Simulation summary

otherwise clean Si(001)-2×1, band of the bend of SiH bonded to three Si (2 modes per cell) at the reacting site before the step H* + Cl* → HCl(g) (at neighbouring atoms of two dimers in one row (Si-H and Ge-Cl)), 2.4 nm² cell by r2SCAN+rVV10 → harmonic wavenumber of the band's lowest mode 591 cm-1, harmonic wavenumber of the band's highest mode 609 cm-1
amorphous SiO2 with 4.1 OH/nm², band of the symmetric C-H stretch of CH3 bonded to N (3 modes per cell) at the reacting site after the step O-H* + Hf(NEtMe)4 → O-Hf(NEtMe)3* + HNEtMe, cell covering 1.5 square nanometres by r2SCAN+rVV10 (remark: such values missed their lab check in r2SCAN+rVV10; one small patch, and a learned potential made the glass; the product may have lower forms) → harmonic wavenumber of the band's lowest mode 2949 cm-1, harmonic wavenumber of the band's highest mode 2959 cm-1